Simulation summary

With PET-MAD-S 1.6 (machine-learned potential), we obtain for ordered Sr2InZn3Sn1.5Ge2.5 (space group No. 42) a bulk modulus of 53 GPa.

Calculations on ordered ZnS0.5Se0.25Te0.25 (space group No. 156) (ε = +2% along [0001], all other strain components zero) with Stillinger-Weber (force field) yield an energy relative to the unstrained cell of 3.619 meV/atom and a uniaxial stress, positive in tension of 2.454 GPa.